* amorphous mixed oxide of indium, gallium and zinc in the atomic proportions 2:1:3, O atom (bonded to 2 In and 2 Zn; 3.97 Å from the defect) at interstitial H (charge -1; as H on metal; nearest metals Zn at 1.6 Å, Zn at 1.7 Å, Ga at 2.5 Å, Zn at 2.5 Å and Ga at 3.0 Å): r2SCAN meta-GGA (remark: such values missed their lab check; a learned potential made the glass; usually not the lowest form at this charge) ¹⁷O NMR quadrupolar coupling parameter C_Q 3.03 MHz, electric-field-gradient (EFG) asymmetry η 0.42
* Cl loss from SiH2Cl2* to give SiH2Cl* and Cl* on the Si-terminated (110) facet of Mo3Si already carrying 17.7 Mo adatoms per nm², 1.35 nm² cell: r²SCAN+rVV10//rev-vdW-DF2 (remark: the same calculation in rev-vdW-DF2 missed its lab check on clean surfaces' barriers; an adsorbed state may be short-lived; it may split as it lands; a reactant or product has no intact minimum; further bonds break past the saddle) reaction barrier measured from the adsorbed reactant 0.05 eV
* InGaZnO4 (amorphous, quench rate = 3 K/ps), O atom (bonded to 1 In, 1 Ga and 1 Zn; 3.79 Å from the defect) at interstitial H (charge -1; as a hydroxyl; nearest metals Ga at 2.4 Å, Ga at 2.4 Å, Zn at 2.6 Å, Ga at 3.2 Å and Ga at 3.3 Å): r2SCAN meta-GGA (remark: not checked against measurements; a learned potential made the glass; it may ionize in a larger cell; metals trap two of the electrons, and in HSE06 such forms are almost never as stable as charge +1; without the cell's charged background, about 0.2 eV higher per unit of positive charge; with the core hole its sign may differ) initial-state O 1s core-level binding energy shift relative to the O average in the defect-free film -0.09 eV, initial-state O 1s core-level binding energy shift relative to the same atom in the defect-free structure 0.20 eV
* wurtzite GaN (P6_3mc), iron–silicon complex (Fe_Ga–Si_Ga), charge +1, spin 5/2, about C1 symmetry, nucleus: Ga with 4 N at 1.93 to 2.01 Å, 3.15 Å from the atom with the most spin: HSE06 hybrid DFT (remark: the isotropic part lacks core polarization) smallest-magnitude principal value of the ⁶⁹Ga hyperfine tensor 5.82 MHz, ⁶⁹Ga principal hyperfine coupling constant (second largest in magnitude) 6.64 MHz, gallium-69 hyperfine parameter along the principal axis of strongest coupling 9.18 MHz
* a free-standing (011) film of 8 cation layers cut from monoclinic (P21/c) Hf0.5Zr0.5O2, Hf and Zr in alternate planes, with 1 HF taken up on each face per 38 Å² cell: r²SCAN+rVV10 (remark: not checked against measurements; sensitive to the arrangement of H) interplanar spacing of cation planes 7 and 8, indexed from the surface with the higher vacuum energy level 1.414 Å
* zinc-blende BN, silicon–vacancy complex (Si_B–V_N), charge +1, spin 1/2, about Cs symmetry, nucleus: Si with 3 N at 1.76 to 1.81 Å, part of the defect, 2.27 Å from the atom with the most spin: r²SCAN on HSE06 geometries local spin population from Voronoi analysis 0.158 electrons
* Co replacing Si at the Σ5 (310) symmetric tilt boundary about [001] in fluorite-structured NiSi2, substituting for Si 2.1 Å from the boundary plane, one solute atom per 0.92 nm²: r2SCAN meta-GGA (remark: not checked against measurements) E_seg relative to a substitutional site in bulk NiSi2 (negative if bound) 0.09 eV
* bare α-Al2O3(0001), reaction SiH4 → SiH3* + H* (dissociative adsorption), 1.37 nm² cell: transition-state theory on HSE06-D3(BJ)//r²SCAN+rVV10 (remark: r2SCAN+rVV10 missed its lab check on barriers; other bonds change too) log_10 k(400 °C) for barrier crossing by the adsorbed reactant (k in s⁻¹) 9.2
* the Σ83 (735)[11-2] symmetric tilt grain boundary in rock-salt ZrN: GGA-PBEsol (remark: not checked against measurements) grain boundary energy per unit area 2.554 J m⁻²
* layered perovskite Sr5Ti4O13 (Ruddlesden-Popper type) with Pb occupying 2 of the Sr sites in every 2 formula units, lowest arrangement found, stress-free, space group P-1, the ideal Ruddlesden-Popper cell's axes a ≤ b: PBEsol on r²SCAN+rVV10 geometries (remark: not checked against measurements) ⟨Z*_aa⟩ of Sr 2.53 e, mean Born effective charge Z*_bb of Sr 2.55 e, mean Sr Born charge Z* parallel to the c axis 2.59 e, ⟨Z*_aa⟩ of Pb 3.28 e, mean Born effective charge Z*_bb of Pb 3.21 e, mean Pb Born charge Z* parallel to the c axis 3.70 e
* boron in place of an nickel atom in amorphous Ni55W45, mean over sites: r2SCAN meta-GGA (remark: a learned potential made the glass) Bader charge on the B atom -0.69 e, V_Bader(B) 9.3 Å3, magnetic moment of the boron atom, m(B) 0 μ_B, NN distance around B 2.13 Å
* lanthanum-doped HfO2, antipolar orthorhombic phase (Pbca), 12.5% of cation sites doped, 3.12% of oxygen sites vacant as compensation, clamped to the polar phase's (001) plane at 0% biaxial strain, in its own lowest orientation, one quasi-random Hf28La4O62 cell: r2SCAN meta-GGA (remark: not checked against measurements) energy relative to the polar orthorhombic Pca2_1 film 1.8 meV per formula unit
* cubic BP (F-43m), in shear on (111) along [11-2], other stresses relaxed: r2SCAN meta-GGA elastic strain energy per atom at a shear strain of 1.4% 1.1 meV per atom, elastic strain energy per atom at a shear strain of 3.5% 6.9 meV per atom, elastic strain energy per atom at a shear strain of 7% 26.9 meV per atom, elastic strain energy per atom at a shear strain of 10.5% 58.9 meV per atom, elastic strain energy per atom at a shear strain of 14% 101.2 meV per atom, elastic strain energy per atom at a shear strain of 17.5% 151.7 meV per atom
* gaseous Cu(MeCp)2⁺, triplet, cation of: bis(methylcyclopentadienyl)copper: B2GP-PLYP-D3(BJ)//ωB97X-D3(BJ) (remark: a ground state's spin is unsure) electronic energy of the singlet state with respect to the triplet state -0.20 eV
* baddeleyite (ZrO2), substitutional technetium on the zirconium site (Tc_Zr), charge +2, spin 1/2, about C1 symmetry, nucleus: O with 1 Tc at 1.86 Å and 2 Zr at 2.26 to 2.29 Å, 1.86 Å from the atom with the most spin: PBEsol on HSE06 geometries isotropic hyperfine interaction with the oxygen-17 nucleus -1.02 MHz, ¹⁷O anisotropic HFCC A_aniso (A∥ = A_iso + 2A_aniso) -12.0 MHz, ¹⁷O quadrupole coupling constant -4.24 MHz, local spin population from Voronoi analysis 0.066 electrons
* wurtzite AlN (P63mc), Be on Al's site next to a vacancy of N, in its lowest form at each charge: r2SCAN meta-GGA (remark: not checked against measurements) minimum principal component of the elastic dipole tensor for q = 0 (positive = expansive) -9.1 eV, second-largest principal component of the elastic dipole tensor for charge state 0 (positive if the defect expands the lattice) -9.0 eV, elastic dipole tensor, max. principal value (q = 0, > 0 for expansion) -0.7 eV
* 4H-SiC (P63mc), Nb on Si's site, 4H polytype, charge 0, spin 1/2, on the quasi-cubic site of Si, about C1 symmetry, nucleus: Si with 4 C at 1.86 to 1.91 Å, 3.03 Å from the atom with the most spin: HSE06 hybrid DFT (remark: not fully relaxed) local spin population from Voronoi analysis 0.015 electrons, s contribution to the site's PAW-sphere spin magnetisation 0.006 electrons, site-projected net spin of p character (PAW sphere) 0.004 electrons, d-orbital spin population in the atom's PAW sphere 0.003 electrons
* V adatom on Mo(110): GGA-PBEsol (remark: the same calculation in r2SCAN+rVV10 missed its lab check on metal adatoms; functionals disagree on its spin) energy of adsorption from the free atom (negative for stable adsorption) -5.085 eV
* RuO4/CoSi2(111) adsorption system, bare substrate with Si-Co-Si trilayer termination, coverage 0.91 per nm², intact: vdW-DF2 (remark: may include a relaxation of the slab itself; partly dissociated, with a bond stretched by over 18%; at best metastable, as a reacted form is lower in r2SCAN+rVV10; a bond of the surface opens) shortest adsorbate–surface O–Si distance 1.62 Å
* slab model of the antipolar orthorhombic Pbca HfO2 (201) surface (free-standing, 8 cation layers), indexed on a 10.0 × 5.2 × 5.0 Å cell, with 3 H2O taken up on each face per 74 Å² cell: one-shot HSE06 on r²SCAN+rVV10 orbitals and geometries (remark: not checked against measurements; sensitive to the arrangement of H; the k-mesh can miss a band edge) ionization energy of the surface with the higher vacuum level 7.93 eV, surface ionization potential on the side where the vacuum level lies lower 7.56 eV, EA (higher-vacuum-level surface) 1.91 eV, EA (lower-vacuum-level face) 1.54 eV, calculated band gap (counting any surface states) 6.02 eV
* *CHCHCHCHCCHCH → *CHCHCCHCHCHC + *H over Rh(100): optB88-vdW//rev-vdW-DF2 (remark: not checked against measurements) reaction energy relative to isolated adsorbed species, without coadsorbate interactions -0.06 eV
* gas-phase oxidative-addition TS for IrH(CO)3 + SiH2Cl2 → IrH(SiH2Cl)Cl(CO)3, singlet path: ωB97X-D3(BJ) imaginary-mode wavenumber (magnitude) 165 1/cm, net charge of the first reactant fragment from Hirshfeld population analysis 0.08 e
* bare TiC(100), ordered monolayer of the phosphonic acid C8H19O3P (R-PO(OH)2 → RPO3H* + ½ H2, R = octyl): rev-vdW-DF2 (remark: this kind of calculation missed its lab check) molecular areal density of lowest energy per molecule (candidates 3.06, 3.57 and 4.29) 3.57 molecules/nm²
* rearranged form of amorphous Si3N4 with F and NH, one impact of a neutral 25 eV Ne atom, incident along the normal, aimed at a point 0.1 Å from the highest Si atom, on a line that passes 0.69 Å from F 0.6 Å above the top and 0.10 Å from Si 0.8 Å below the top, slab at 0 K, depths below the host's highest atom, negative above it: r²SCAN molecular dynamics (remark: one trajectory, not a mean; a learned potential made the glass) potential energy change ΔV at 249.1 fs along the trajectory 11.30 eV
* V_GaH_2 complex near the Al2O3/GaN(0001) interface, 3.4 Å into the GaN from interface 1, the Ga face, (0001), of GaN against Al2O3: HSE06 hybrid DFT (remark: one site in one model) M_tot (spin) for charge state +2 1 μ_B, Hirshfeld spin moment of the N atom carrying the most spin, charge state +2 0.60 μ_B
* amorphous In-Ga-Zn oxide (In:Ga:Zn = 3:2:1), In atom (bonded to 6 O at 2.03 to 2.48 Å), defect-free, quenched sample 5: r2SCAN meta-GGA (remark: such values missed their lab check, which had only other elements; a learned potential made the glass) ¹¹⁵In NMR quadrupolar coupling parameter C_Q 299 MHz, electric-field-gradient (EFG) asymmetry η 0.89
* CdTe (F-43m) with I on 6.25% of the Te sites (9.0×10²⁰ cm⁻³), periodic array of neutral dopants, at the undoped r2SCAN+rVV10 lattice, no spin-orbit coupling: LAK on r²SCAN geometries (remark: not checked against measurements) dopant-induced VB edge shift (host-core reference) -0.096 eV, remaining spectral weight at the top of the valence band 95 %, I share of the VB edge 1.5 %, E_C(doped) − E_C(undoped) with the host cores aligned -0.090 eV, remaining spectral weight at the bottom of the conduction band 99 %, I contribution to the conduction band minimum 1.9 %
* bare Ta(110), C atom (in C6H18N3Ti; bonded to 3 H and N; C-N 1.47 Å; one of 5 alike) of the adsorbed product of the step Ti(NMe2)4 → Ti(NMe2)3* + NMe2*, coverage 0.81 per nm²: RPBE ΔSCF on r²SCAN+rVV10 geometries (remark: its lab check passed, but had no case like this; the product may have lower forms) C 1s core-level binding energy relative to E_F (calibrated against one experimental peak) 285.58 eV
* a-In-Zn-O (cation ratio In:Zn = 2:1), In atom (bonded to 6 O at 2.13 to 2.35 Å) (the higher in coupling of 2 such), defect-free, quenched sample 3: HSE06 on r²SCAN geometries (remark: such values missed their lab check, which had only other elements; a learned potential made the glass) ¹¹⁵In NMR quadrupolar coupling parameter C_Q -83 MHz
* zinc in place of an tantalum atom in amorphous Ta4N, mean over sites: r2SCAN meta-GGA (remark: not checked against measurements; a learned potential made the glass; sites were chosen for an easy hop of the host's atom) energy gained on bringing a Ta vacancy from far away to a neighbouring site 0.05 eV, barrier to jump into a neighbouring Ta vacancy 0.42 eV, E_a(vacancy hop) − E_a(Ta self-hop), from barrier difference minus vacancy binding -0.46 eV
* gas-phase dissociative ionization e⁻ + Se(OH)(OtBu) → Se(OtBu) + OH⁺ + 2 e⁻: B2GP-PLYP-D3(BJ)//ωB97X-D3(BJ) (remark: not checked against measurements) 0 K thermochemical threshold energy 15.72 eV
* a-Ga-Zn-O (cation ratio Ga:Zn = 1:5), Zn atom (neighbours O at 1.86, 1.91 and 2.02 Å; nearest metal Ga at 2.92 Å), defect-free, quenched sample 4: LAK ΔSCF on r²SCAN geometries (remark: not checked against measurements; a learned potential made the glass) Zn 2p core-level shift (CLS) from the mean Zn binding energy in the pristine film 0.65 eV